Formula  Symmetry  System  measured  Method  Result
hexagonal Hf3Zr3FeBi2  P-62m, No. 189  -  -  PBEsol  E_form -0.38 eV atom⁻¹
tetragonal V2CrIr9  P4/mmm, No. 123  -  -  r2SCAN  net spin moment 0.15 Bohr magnetons per atom
rhombohedral Cs2O  R-3m, No. 166  -  Cs2O (hexagonal, R-3m): formation enthalpy -346 kJ/mol (298 K)  SevenNet-0 (machine-learned potential)  E_form -1.02 eV atom⁻¹
C14H14N4O4  P-1  +1.5% biaxial strain in the (001) plane  -  r2SCAN+D3(BJ)  E_strained − E_unstrained 0.208 meV/atom; ⟨σ∥⟩ (tension positive) 0.236 GPa